Task: estimate the HSE06 on r2SCAN geometries result for an In atom (bonded to 5 O; 3.92 Å from the defect) at an O vacancy (charge 0; the missing O was bonded to 1 In, 2 Ga and 1 Zn; nearest metals Ga at 1.6 Å, In at 2.1 Å, Ga at 2.2 Å, Zn at 2.5 Å and Ga at 2.9 Å) in amorphous InGaZnO4 of low density (4.75 g/cm³) (remark: such values missed their lab check, which had only other elements; a learned potential made the glass).
Answer: C_Q(¹¹⁵In) -195 MHz

Task: estimate the LAK on r2SCAN geometries result for an In atom (bonded to 5 O and 1 H; to 6 O without the defect; 1.99 Å from the defect) at an O vacancy holding two H (charge +2; as one H on metal and a hydroxyl; the missing O was bonded to 2 In and 1 Zn; nearest metals In at 2.0 Å, In at 2.1 Å, Zn at 2.3 Å, In at 3.2 Å and Zn at 3.3 Å) in amorphous multicomponent oxide with In, Ga and Zn cations in a mole ratio of 5:1:3 (remark: such values missed their lab check, which had only other elements; a learned potential made the glass; the sign means little, as η is near 1).
Answer: C_Q(¹¹⁵In) -105 MHz